Calculated properties

With r2SCAN, we obtain for Al5BN6 (space group P3m1) (at 10 GPa) a directionally averaged hole effective mass (harmonic mean) of 0.864 m0. Calculations on TiSi (space group Cmmm) (-1.2% uniaxial strain along [001]) with MACE-MPA-0 (machine-learned potential) yield a volume per atom of 14 Å³ per atom.